Calculated properties

We ran DFT-r2SCAN on a Re1 Se1 Te1(111) slab (F-43m, No. 216) (remark: may be polar) and found that its surface energy is 0.81 J/m2. When a Cu2 Lu2 Sn1(111) slab (P4/mbm, No. 127) is calculated with DFT-r2SCAN, the surface energy is 1.34 J/m2. When a Ca1 Sn1 Sr1(112) slab (Pnma, No. 62) is calculated with r²SCAN+rVV10, the surface energy is 0.82 J/m2. When the (10-14) surface of MoF3 (R-3c) is calculated with r²SCAN+rVV10, the surface energy is 1.30 J/m2. When the (11-22) face of niccolite (NiAs) (no spin) is calculated with r²SCAN+rVV10, the surface energy is 1.26 J/m2. When a Fe3 Mn13(031) slab (Amm2, No. 38) is calculated with DFT-r2SCAN, the surface energy is 1.96 J/m2. When the (01-11) surface of TaVC (P3m1) is calculated with DFT-r2SCAN, the surface energy is 2.58 J/m2. When an Au1 Nb6 Rh1(211) slab (Pm-3, No. 200) is calculated with DFT-r2SCAN, the surface energy is 2.47 J/m2.